Simulation summary

- monoclinic ordered Ag2CdSnTe3.5Se0.5 (Cm, #8), intermediate defect pair: PET-OMAD-S+D3(BJ) (machine-learned potential) pair interaction energy (negative = attractive) -0.004 eV